First-principles data

Ag$_2$CdZn (P4/mmm), (001) surface
functional: r²SCAN+rVV10
vacuum work function: 4.0 eV

HfZn (Pm$\bar{3}$m), (211) surface
functional: r²SCAN
vacuum work function: 3.9 eV

TmRuZn (Pnma), (112) surface
functional: r²SCAN
vacuum work function: 3.8 eV

Fe2IrB2 (P4/mbm), (201) surface
functional: r²SCAN
vacuum work function: 5.0 eV

cubic perovskite SrNbO$_3$, (211) surface
functional: r²SCAN+rVV10
vacuum work function: 3.0 eV

Co2Ge (Pnma), (010) surface, no spin
functional: r²SCAN
vacuum work function: 4.8 eV

NaHf3N4 (C2/m), (31-1) surface
functional: r²SCAN
vacuum work function: 2.0 eV

(102)-oriented stannite Cu2HgSnTe4 surface
functional: r²SCAN+rVV10
vacuum work function: 5.1 eV

KPt$_3$Ga$_2$ (P6/mmm), (20$\bar{2}$1) surface
functional: r²SCAN
vacuum work function: 3.8 eV

Zr$_5$Sn$_3$Se (P6$_3$/mcm), (30$\bar{3}$4) surface
functional: r²SCAN
vacuum work function: 3.9 eV

Ta$_7$Ru$_6$B$_8$ (P6/m), (10$\bar{1}$0) surface
functional: r²SCAN
vacuum work function: 4.2 eV

ZrPdSn (Pnma), (101) surface
functional: r²SCAN
vacuum work function: 4.0 eV

GdPt (Pnma), (101) surface
functional: r²SCAN+rVV10
vacuum work function: 2.7 eV

TiRh3 (Pm-3m), (221) surface
functional: r²SCAN
vacuum work function: 4.4 eV

Hf$_3$C$_2$N (P$\bar{3}$m1), (10$\bar{1}$3) surface
functional: r²SCAN+rVV10
vacuum work function: 3.5 eV

Mg8Tl (C2/m), (110) surface
functional: r²SCAN
vacuum work function: 3.8 eV